First-principles data

## Na2Li2SrBi2 intermetallic in R-3m
r2SCAN+rVV10 results
DOS effective mass md* of the conduction band: 0.098 mₑ
Nc at room temperature: 7.7e+17 per cm³
energy separation to the next conduction band: 1.66 eV
effective mass (holes): 0.45 mₑ
hole DOS effective mass: 1.4 mₑ
effective density of states in the valence band at room temperature: 4.3e+19 per cm³

## strontium calcium zinc antimonide SrCaZnSb2 in Cmc2_1
r2SCAN+rVV10 results
DOS effective mass md* of the conduction band: 0.42 mₑ
Nc at room temperature: 6.9e+18 per cm³
energy separation to the next conduction band: 1.23 eV
effective mass (holes): 0.33 mₑ
hole DOS effective mass: 0.55 mₑ
effective density of states in the valence band at room temperature: 1e+19 per cm³

## ordered Hf0.875Zr0.125O2 in P1
r2SCAN results
DOS effective mass md* of the conduction band: 4.9 mₑ
Nc at room temperature: 2.7e+20 per cm³
energy separation to the next conduction band: 0.07 eV
effective mass (holes): 2.2 mₑ
hole DOS effective mass: 2.7 mₑ
effective density of states in the valence band at room temperature: 1.1e+20 per cm³

## Li2CeSe2S in Cmmm
r2SCAN results
DOS effective mass md* of the conduction band: 35 mₑ
Nc at room temperature: 5.3e+21 per cm³
energy separation to the next conduction band: 0.03 eV
effective mass (holes): 0.80 mₑ
hole DOS effective mass: 1.5 mₑ
effective density of states in the valence band at room temperature: 4.5e+19 per cm³

## erbium molybdenum oxide Er5Mo2O12 in C2
r2SCAN+U results
DOS effective mass md* of the conduction band: 2.7 mₑ
Nc at room temperature: 1.1e+20 per cm³
energy distance to the next-lowest conduction band with the same spin orientation: 0.11 eV
effective mass (holes): 25 mₑ
hole DOS effective mass: 13 mₑ
effective density of states in the valence band at room temperature: 1.2e+21 per cm³

## lead scandium sulfide PbSc2S4 in Pnma
r2SCAN results
DOS effective mass md* of the conduction band: 1.4 mₑ
Nc at room temperature: 4.2e+19 per cm³
energy separation to the next conduction band: 0.00 eV
effective mass (holes): 0.96 mₑ
hole DOS effective mass: 2.0 mₑ
effective density of states in the valence band at room temperature: 7.1e+19 per cm³

## ordered AgSn0.5Ge0.5Se2 in Pmn2_1
r2SCAN+rVV10 results
DOS effective mass md* of the conduction band: 1.6 mₑ
Nc at room temperature: 5.3e+19 per cm³
energy separation to the next conduction band: 0.00 eV
effective mass (holes): 0.40 mₑ
hole DOS effective mass: 1.5 mₑ
effective density of states in the valence band at room temperature: 4.8e+19 per cm³

## Rb4BaSi3O9 in Ama2
r2SCAN results
DOS effective mass md* of the conduction band: 0.45 mₑ
Nc at room temperature: 7.5e+18 per cm³
energy separation to the next conduction band: 1.13 eV
effective mass (holes): 39 mₑ
hole DOS effective mass: 18 mₑ
effective density of states in the valence band at room temperature: 2e+21 per cm³

## calcium tantalum oxide Ca5Ta4O15 in P-3c1
r2SCAN results
DOS effective mass md* of the conduction band: 5.8 mₑ
Nc at room temperature: 3.5e+20 per cm³
energy separation to the next conduction band: 0.00 eV
effective mass (holes): 4.9 mₑ
hole DOS effective mass: 6.4 mₑ
effective density of states in the valence band at room temperature: 4e+20 per cm³

## PTeCl9 in Ima2
r2SCAN+rVV10 results
DOS effective mass md* of the conduction band: 3.4 mₑ
Nc at room temperature: 1.5e+20 per cm³
energy separation to the next conduction band: 0.02 eV
effective mass (holes): 1.8 mₑ
hole DOS effective mass: 2.4 mₑ
effective density of states in the valence band at room temperature: 9.6e+19 per cm³

## Ba7Cl2F12 in P-6
r2SCAN results
DOS effective mass md* of the conduction band: 0.68 mₑ
Nc at room temperature: 1.4e+19 per cm³
energy separation to the next conduction band: 0.69 eV
effective mass (holes): 8.4 mₑ
hole DOS effective mass: 8.6 mₑ
effective density of states in the valence band at room temperature: 6.3e+20 per cm³

## G-type Pr2Si2O7
r2SCAN results
DOS effective mass md* of the conduction band: 0.84 mₑ
Nc at room temperature: 1.9e+19 per cm³
energy separation to the next conduction band: 0.08 eV
effective mass (holes): 8.8 mₑ
hole DOS effective mass: 12 mₑ
effective density of states in the valence band at room temperature: 1e+21 per cm³

## vanadium oxide V2O3 in Pbca
r2SCAN+U results
DOS effective mass md* of the conduction band: 9.2 mₑ
Nc at room temperature: 7e+20 per cm³
energy distance to the next-lowest conduction band with the same spin orientation: 0.00 eV
effective mass (holes): 7.3 mₑ
hole DOS effective mass: 8.5 mₑ
effective density of states in the valence band at room temperature: 6.3e+20 per cm³

## yttrium hafnium fluoride YHf2F11 in Ibam
r2SCAN results
DOS effective mass md* of the conduction band: 1.3 mₑ
Nc at room temperature: 3.7e+19 per cm³
energy separation to the next conduction band: 0.02 eV
effective mass (holes): 9.0 mₑ
hole DOS effective mass: 10 mₑ
effective density of states in the valence band at room temperature: 7.9e+20 per cm³

## Ti4V(PO4)6 in R-3
r2SCAN+U results
DOS effective mass md* of the conduction band: 8.6 mₑ
Nc at room temperature: 6.4e+20 per cm³
energy distance to the next-lowest conduction band with the same spin orientation: 0.01 eV
energy offset to the CBM of the other spin channel: 0.04 eV
hole DOS effective mass: 20 mₑ
effective density of states in the valence band at room temperature: 2.3e+21 per cm³

## rubidium sodium manganese chloride Rb3NaMnCl6 in R-3m
r2SCAN+U+rVV10 results
DOS effective mass md* of the conduction band: 0.46 mₑ
Nc at room temperature: 7.9e+18 per cm³
energy distance to the next-lowest conduction band with the same spin orientation: 0.47 eV
effective mass (holes): 2.4 mₑ
hole DOS effective mass: 7.0 mₑ
effective density of states in the valence band at room temperature: 4.6e+20 per cm³

## Ag2HgBr3Cl in Cm
r2SCAN+rVV10 results
DOS effective mass md* of the conduction band: 0.32 mₑ
Nc at room temperature: 4.4e+18 per cm³
energy separation to the next conduction band: 2.08 eV
effective mass (holes): 1.7 mₑ
hole DOS effective mass: 6.4 mₑ
effective density of states in the valence band at room temperature: 4e+20 per cm³

## rubidium lead titanium oxide Rb2Pb2Ti2O7 in P-3m1
r2SCAN results
DOS effective mass md* of the conduction band: 1.2 mₑ
Nc at room temperature: 3.1e+19 per cm³
energy separation to the next conduction band: 0.62 eV
effective mass (holes): 1.6 mₑ
hole DOS effective mass: 1.4 mₑ
effective density of states in the valence band at room temperature: 4.2e+19 per cm³

## SnV(PO4)2 in P21/m
r2SCAN+U results
DOS effective mass md* of the conduction band: 0.67 mₑ
Nc at room temperature: 1.4e+19 per cm³
energy distance to the next-lowest conduction band with the same spin orientation: 0.91 eV
effective mass (holes): 40 mₑ
hole DOS effective mass: 14 mₑ
effective density of states in the valence band at room temperature: 1.4e+21 per cm³

## lithium barium bismuth sulfide LiBaBiS3 in P2_1/m
r2SCAN+rVV10 results
DOS effective mass md* of the conduction band: 0.96 mₑ
Nc at room temperature: 2.3e+19 per cm³
energy separation to the next conduction band: 0.34 eV
effective mass (holes): 1.4 mₑ
hole DOS effective mass: 2.5 mₑ
effective density of states in the valence band at room temperature: 9.8e+19 per cm³

## silver gallium bromide Ag5GaBr8 in I-4m2
r2SCAN+rVV10 results
DOS effective mass md* of the conduction band: 0.41 mₑ
Nc at room temperature: 6.6e+18 per cm³
energy separation to the next conduction band: 0.60 eV
effective mass (holes): 2.0 mₑ
hole DOS effective mass: 5.9 mₑ
effective density of states in the valence band at room temperature: 3.6e+20 per cm³

## strontium copper selenide SrCu2Se2 in Pnma
r2SCAN results
DOS effective mass md* of the conduction band: 0.19 mₑ
Nc at room temperature: 2.1e+18 per cm³
energy separation to the next conduction band: 0.58 eV
effective mass (holes): 0.66 mₑ
hole DOS effective mass: 1.1 mₑ
effective density of states in the valence band at room temperature: 2.8e+19 per cm³

## NaPuCl6 in P-31m
r2SCAN+rVV10 results
DOS effective mass md* of the conduction band: 12 mₑ
Nc at room temperature: 1.1e+21 per cm³
energy distance to the next-lowest conduction band with the same spin orientation: 0.24 eV
effective mass (holes): 12 mₑ
hole DOS effective mass: 9.7 mₑ
effective density of states in the valence band at room temperature: 7.6e+20 per cm³

## RbSmGeS4 in P2_1/m
r2SCAN+rVV10 results
DOS effective mass md* of the conduction band: 1.8 mₑ
Nc at room temperature: 5.9e+19 per cm³
energy separation to the next conduction band: 0.42 eV
effective mass (holes): 0.96 mₑ
hole DOS effective mass: 2.1 mₑ
effective density of states in the valence band at room temperature: 7.6e+19 per cm³

## C9H19O4PSi in P2_1
r2SCAN+rVV10 results
DOS effective mass md* of the conduction band: 8.9 mₑ
Nc at room temperature: 6.6e+20 per cm³
energy separation to the next conduction band: 0.00 eV
effective mass (holes): 13 mₑ
hole DOS effective mass: 8.2 mₑ
effective density of states in the valence band at room temperature: 5.9e+20 per cm³

## CoC8O4F4·4H2O in P-1
r2SCAN+U+rVV10 results
DOS effective mass md* of the conduction band: 7.8 mₑ
Nc at room temperature: 5.5e+20 per cm³
energy distance to the next-lowest conduction band with the same spin orientation: 0.56 eV
energy offset to the CBM of the other spin channel: 0.00 eV
effective mass (holes): 26 mₑ
hole DOS effective mass: 11 mₑ

## C12H10Li2O6 in C2/c
r2SCAN+rVV10 results
DOS effective mass md* of the conduction band: 2.5 mₑ
Nc at room temperature: 1e+20 per cm³
energy separation to the next conduction band: 0.13 eV
effective mass (holes): 2.8 mₑ
hole DOS effective mass: 3.4 mₑ
effective density of states in the valence band at room temperature: 1.6e+20 per cm³

## francium lead chloride Fr2PbCl6 in Fm-3m
r2SCAN+rVV10 results
DOS effective mass md* of the conduction band: 0.52 mₑ
Nc at room temperature: 9.5e+18 per cm³
energy separation to the next conduction band: 4.93 eV
effective mass (holes): 3.0 mₑ
hole DOS effective mass: 10 mₑ
effective density of states in the valence band at room temperature: 8.2e+20 per cm³

## Ti2ON2 in P1
r2SCAN results
DOS effective mass md* of the conduction band: 0.97 mₑ
Nc at room temperature: 2.4e+19 per cm³
energy separation to the next conduction band: 0.64 eV
effective mass (holes): 2.1 mₑ
hole DOS effective mass: 3.5 mₑ
effective density of states in the valence band at room temperature: 1.7e+20 per cm³

## C7H5CuN5O3 in P-1
r2SCAN+rVV10 results
DOS effective mass md* of the conduction band: 24 mₑ
Nc at room temperature: 3e+21 per cm³
energy distance to the next-lowest conduction band with the same spin orientation: 1.03 eV
effective mass (holes): 9.1 mₑ
hole DOS effective mass: 6.3 mₑ
effective density of states in the valence band at room temperature: 3.9e+20 per cm³

## potassium gold tin sulfide K2Au2SnS4 in P-1
r2SCAN+rVV10 results
DOS effective mass md* of the conduction band: 0.50 mₑ
Nc at room temperature: 8.9e+18 per cm³
energy separation to the next conduction band: 0.29 eV
effective mass (holes): 1.2 mₑ
hole DOS effective mass: 1.3 mₑ
effective density of states in the valence band at room temperature: 3.7e+19 per cm³

## ordered Sr0.5Ca0.5Se in P6_3/mmc
r2SCAN+rVV10 results
DOS effective mass md* of the conduction band: 1.1 mₑ
Nc at room temperature: 3e+19 per cm³
energy separation to the next conduction band: 0.66 eV
effective mass (holes): 0.55 mₑ
hole DOS effective mass: 1.0 mₑ
effective density of states in the valence band at room temperature: 2.6e+19 per cm³